| Formula | System | Theory | Remark | Result |
|---|---|---|---|---|
| bare noncrystalline HfO$_{2}$ | reaction Hf(NMe2)4 → Hf(NMe2)3* + NMe2* (Hf(NMe2)4 = tetrakis(dimethylamido)hafnium) at a full inhibitor layer of butanethiol (bound by BuSH → C4H9S* + H*; 0.8 per nm²), 1.19 nm² supercell, gas pressure 10 Pa | transition-state theory on ωB97M-V//r2SCAN+rVV10 | not checked against measurements; an unconfirmed saddle; one patch of a glass that a learned potential made; with estimated vibrations | Arrhenius activation energy of the reaction from the adsorbed state (250 °C) 1.52 eV; log10 of the rate constant of the reaction from the adsorbed state in s⁻¹ (250 °C) -1.5; log10 of the reverse rate constant in s⁻¹ (250 °C) 8.0; log10 of the forward rate per site in s⁻¹, ignoring the reverse reaction (250 °C) -1.5 |
| amorphous SiO$_{2}$ film surface with an areal OH density of 4.1/nm² | reaction [C10H22Si]H* + RuO4 → [C10H22Si]ORuO2(OH)* at a full inhibitor layer of (dimethylamino)dimethyl(octyl)silane (bound by SiMe2(nOct)(NMe2) + H* → SiC10H23* + C2H7N; 2.8 per nm²), less one molecule per cell,, 1.45 nm² supercell, gas pressure 10 Pa | transition-state theory on r2SCAN+rVV10 | not checked against measurements; one patch of a glass that a learned potential made; the reference layer relaxed to a lower form; the slab has a lower form; with estimated vibrations | Arrhenius activation energy of the reaction from the adsorbed state (250 °C) 0.86 eV; log10 of the prefactor of the reaction from the adsorbed state in s⁻¹ (250 °C) 12.5; log10 of the rate constant of the reaction from the adsorbed state in s⁻¹ (250 °C) 4.2; log10 of the reverse rate constant in s⁻¹ (250 °C) -2.3; log10 of the reaction probability per collision (250 °C) -7.9 |
| bare TiN(100) surface | reaction MoCl5 → MoCl4* + Cl* at a full inhibitor layer of p-toluidine (bound by toluidine → C7H8N* + ½ H2; 5.6 per nm²), less one molecule per cell,, 1.78 nm² supercell, gas pressure 10 Pa | transition-state theory on r2SCAN+rVV10 | not checked against measurements; each molecule is taken to wait as the bound ion; from a constrained structure, not a true saddle; the adsorbed precursor is ionized, so this holds only at about one per cell; the product can fall back, so it assumes a further step that takes 1 s; the top may be a constrained point on the way into the layer; with estimated vibrations | log10 of the net rate per site in s⁻¹, ignoring competing reactions (250 °C) -14.6; log10 of the net rate per site in s⁻¹, ignoring competing reactions (400 °C) -14.4; log10 of the net rate per site in s⁻¹, ignoring competing reactions (550 °C) -14.5 |
| bare W(110) surface | reaction MoCl5 → MoCl4* + Cl* at a full inhibitor layer of octylphosphonic acid (bound by OctPO3H2 → PC8H18O3* + ½ H2; 5.4 per nm²), 1.48 nm² supercell, gas pressure 10 Pa | transition-state theory on r2SCAN+rVV10 | not checked against measurements; an inhibitor lifts off the surface, over an unknown barrier; each molecule is taken to wait as the bound ion; from a constrained structure, not a true saddle; includes a rearrangement of the surface; the adsorbed precursor is ionized, so this holds only at about one per cell; the inhibitors move aside, over an unknown barrier; the top may be a constrained point on the way into the layer; with estimated vibrations | log10 of the net rate per site in s⁻¹, ignoring competing reactions (250 °C) -9.7; log10 of the net rate per site in s⁻¹, ignoring competing reactions (400 °C) -6.1; log10 of the net rate per site in s⁻¹, ignoring competing reactions (550 °C) -5.2 |
| bare Cu(111) surface | trihydrido(trimethylamine)aluminium adsorbed on a full inhibitor layer of aniline (bound by aniline → C6H6N* + ½ H2; 5.4 per nm²), 1.48 nm² supercell, gas pressure 10 Pa | transition-state theory on rev-vdW-DF2//r2SCAN+rVV10 | not checked against measurements; with estimated vibrations | log10 of the equilibrium fractional coverage by the intact molecule, ignoring reactions (250 °C) -10.1 |